[r2SCAN+rVV10 with HSE06 band edges] PbS(100) (Fm-3m) on top of Ba3In2O6(001) (I4/mmm): valence offset (film less substrate) = 2.27 eV
[r2SCAN+rVV10] AgI(100) (F-43m) on top of CuInTe2(001) (I-42d), lattice match 3 (remark: not checked against measurements): valence offset (film less substrate) = -0.60 eV, conduction offset (film less substrate) = 0.66 eV
[r2SCAN+rVV10 with HSE06 band edges] GeSe(001) (Pnma) on top of Sr4As2O(001) (I4/mmm): valence offset (film less substrate) = -0.33 eV, conduction offset (film less substrate) = -0.75 eV
[r2SCAN+rVV10] ZnSnP2(110) (I-42d) on top of ZnGeAs2(110) (I-42d) (remark: not checked against measurements): valence offset (film less substrate) = -0.36 eV, conduction offset (film less substrate) = 0.34 eV